Simulation summary

According to r2SCAN on r2SCAN+rVV10 geometries, an O atom (in C3H9O3Si; bonded to O and Si; accepting an H bond from O) of the adsorbed product of the step O-SiMe3* + O3 → O-SiMe2(OOOMe)* (earlier: SiMe3(NMe2) binds at O-H and loses NMe2 as HNMe2) on hydroxylated α-cristobalite SiO$_{2}$(101) (single silanols, 4.9 OH/nm²) (surface coverage 0.61 nm⁻²) (remark: the product may have lower forms) has an atoms-in-molecules (AIM) charge on O in the ground state of -0.80 e.